Computed values

When LiGeH3O3 (Pna21) is calculated with MACE-MPA-0 (machine-learned potential) (remark: doubtful: it includes the strain energy of another functional's geometry), the formation energy is -1.2 eV/atom.